According to DD-PBE0 on HSE06 geometries, Al_Zr-H_i in HZO (Pc) (polar orthorhombic phase, Hf and Zr in alternate (001) planes, charge -1, spin 1/2, about C1 symmetry, nucleus: Zr with 7 O at 2.09 to 2.48 Å, with the most spin) (remark: hardly checked against measurements for such a metal; this charge is never the stable one; much of the isotropic part may be the PAW potential's error; the isotropic part is numerically unsure by about 3 MHz; the orbital term is left out, and may be large; the isotropic part lacks core polarization) has an a_iso(⁹¹Zr) of 76.3 MHz.
At the DD-PBE0 on HSE06 geometries level, Cl_O-Hf_Zr in m-zirconia (charge 0, spin 1/2, on the O site with 3 Zr at a mean 2.09 Å, about C1 symmetry, nucleus: Zr with 7 O at 2.06 to 2.29 Å, 5.58 Å from the atom with the most spin) (remark: hardly checked against measurements for such a metal; much of the isotropic part may be the PAW potential's error; the isotropic part is numerically unsure by about 3 MHz; the orbital term is left out, and may be large; the isotropic part lacks core polarization) shows an a_iso(⁹¹Zr) of -5.60 MHz.